Simulation summary

formula; case; functional; remark; result
gallium-doped Hf0.5Zr0.5O2 in the polar Pca2_1 phase, Ga on 6.25% of cation sites with compensating V_O on 1.56% of O sites; clamped to the polar phase's (001) plane at +1% biaxial strain, in its own lowest orientation, one quasi-random Hf15Zr15Ga2O63 cell; r2SCAN+rVV10; -; "effective coordination number of Ga 4.9; mean bond length of Ga 1.963 Å; effective coordination number of Hf 6.6; mean bond length of Hf 2.130 Å; effective coordination number of Zr 6.5; mean bond length of Zr 2.138 Å"
amorphous mixed oxide of indium, gallium and zinc in the atomic proportions 3:2:1; O atom (bonded to 2 In and 1 Zn at 2.06 to 2.08 Å), defect-free, quenched sample 1; r2SCAN; "such values missed their lab check; a learned potential made the glass"; "quadrupole coupling C_Q of ¹⁷O 4.57 MHz; field-gradient asymmetry η 0.81"